First-principles data

At the ωB97X-D3(BJ) level, the gas-phase oxygen transfer Ir(hfac)(CO) + N2O → IrO(hfac)(CO) + N2 (hfac: hexafluoroacetylacetonate) shows an entropy of activation at 298 K and 1 bar relative to the separated reactants on the triplet path of -147.9 J/(mol K) and a ΔZPVE from separated reactants to the transition state on the triplet PES of -4.5 kJ mol⁻¹. At the ωB97X-D3(BJ) level, the vapor-phase ligand metathesis of MoOCl₄ with GeH₄ giving MoH(O)Cl₃ and GeH₃Cl shows a ΔS‡(298 K, 1 bar) relative to separated reactants on the singlet surface of -139.6 J/(mol K) and a ΔE_ZPE (singlet TS minus separated reactants) of 6.2 kJ mol⁻¹. According to ωB97X-D3(BJ), the gas-phase protolysis Ru(Me-amd)2(CO)2 + CH3OH → Ru(Me-amd)(CH3O)(CO)2 + HMe-amd (HMe-amd: N,N'-dimethylacetamidine, Me-amd: N,N'-dimethylacetamidinate) has a ΔS‡(298 K, 1 bar) relative to separated reactants on the singlet surface of -184.9 J/(mol K) and a ΔE_ZPE (singlet TS minus separated reactants) of 6.9 kJ mol⁻¹. At the ωB97X-D3(BJ) level, the protonolysis reaction MoBr₄(g) + H₂O₂(g) → Mo(OOH)Br₃(g) + HBr(g) shows an entropy of activation at 298 K and 1 bar relative to the separated reactants on the triplet path of -162.6 J/(mol K) and a ΔZPVE from separated reactants to the transition state on the triplet PES of -7.7 kJ mol⁻¹. According to ωB97X-D3(BJ), the gas-phase conversion of Ta(CH₃O)₅ to Ta(CH₃O)₄(SiH₃) via silylation by SiH₄ with release of CH₃OH has a ΔS‡(298 K, 1 bar) relative to separated reactants on the singlet surface of -150.8 J/(mol K) and a ΔE_ZPE (singlet TS minus separated reactants) of 0.3 kJ mol⁻¹. According to ωB97X-D3(BJ), the gas-phase protolysis Ga(C2H5)3 + CH3SH → Ga(C2H5)2(CH3S) + C2H6 has a ΔS‡(298 K, 1 bar) relative to separated reactants on the singlet surface of -178.7 J/(mol K) and a ΔE_ZPE (singlet TS minus separated reactants) of 2.0 kJ mol⁻¹. At the ωB97X-D3(BJ) level, the protonolysis reaction GeH₄(g) + HN(CH₃)₂(g) → GeH₃N(CH₃)₂(g) + H₂(g) shows a ΔS‡(298 K, 1 bar) relative to separated reactants on the singlet surface of -143.0 J/(mol K) and a ΔE_ZPE (singlet TS minus separated reactants) of -8.1 kJ mol⁻¹. At the ωB97X-D3(BJ) level, the gas-phase reaction CoCp(CO)2 + SiH(OSiH3)3 → CoH(CO)2 + Si(OSiH3)3(cyclo[CHCHCHCHCH]) (second reactant: a molecular model of a hydride; surface modeled: silica) shows an entropy of activation at 298 K and 1 bar relative to the separated reactants on the triplet path of -185.5 J/(mol K) and a ΔZPVE from separated reactants to the transition state on the triplet PES of -5.9 kJ mol⁻¹.